formula & symmetry & theory & result \\
\hline
magnesium gallium nitride (MgGa4N4) & R3m & HSE06 & ΔEf -0.50 eV/atom \\
thallium vanadium selenide (Tl3VSe4) & I-43m & HSE06 & calculated direct gap Eg^dir 2.30 eV \\